Simulation summary

1. TbTiVN4 (Pna21): PET-OMat, harmonic, on a structure that the potential relaxed and DFT didn't MLIP-predicted lowest ω_opt(Γ) (< 0 if imaginary) 73 cm^-1, highest Γ-point phonon frequency without LO-TO splitting (machine-learning potential) 837 cm^-1, lowest vibrational wavenumber among modes that double the unit cell (machine-learned force field, negative when imaginary) 45 cm^-1, MLIP minimum phonon frequency ω_min (negative if imaginary, otherwise 0) 0 cm^-1, upper limit of the phonon spectrum predicted by an ML potential 857 cm^-1, ⟨ωph⟩ (ML potential) 391 cm^-1
2. TaPtCu (Pnma), (210) surface: DFT (r2SCAN) E_vac − EF 4.9 eV
3. Ge (P21), (10-1) surface: DFT (r2SCAN) E_surf 0.9 J/m²; vs measured: Ge (Fd-3m): surface energy 1.06 J/m² ({111} implied)
4. Mn2AuGa (#225): DFT (r2SCAN) mean atomic volume 16 A^3/atom